alpha-quartz SiO2 (space group P3221), As on Si's site next to N on O's site, charge -1, spin 1/2, about C1 symmetry, nucleus: As with 1 N at 1.70 Å and 3 O at 1.80 to 1.95 Å, part of the defect and with the most spin
functional: HSE06
remark: this charge is never the stable one
quadrupole coupling eQVzz/h of ⁷⁵As: -208 MHz
field-gradient asymmetry η: 0.25
net spin on the atom (in its Voronoi cell): 0.379 electrons
net s spin on the atom (in its PAW sphere): 0.150 electrons
net p spin on the atom (in its PAW sphere): 0.110 electrons
net d spin on the atom (in its PAW sphere): 0.008 electrons

zinc-blende GaAs (space group F-43m), O on As's site next to a vacancy of Ga, charge 0, spin 1, about Cs symmetry, nucleus: As with 4 Ga at 2.45 to 2.48 Å, 4.11 Å from the atom with the most spin, mean of 2 alike
functional: PBEsol on HSE06 geometries
quadrupole coupling eQVzz/h of ⁷⁵As: 11.2 MHz
net spin on the atom (in its Voronoi cell): 0.043 electrons

4H-SiC (space group P6_3mc, no. 186), N–As complex (N_C–As_Si), 4H polytype, charge +1, spin 1/2, on the hexagonal site of C and the quasi-cubic site of Si, about Cs symmetry, nucleus: As with 3 C at 1.92 Å, part of the defect and with the most spin
functional: r2SCAN on HSE06 geometries
quadrupole coupling eQVzz/h of ⁷⁵As: -33.4 MHz
net spin on the atom (in its Voronoi cell): 0.382 electrons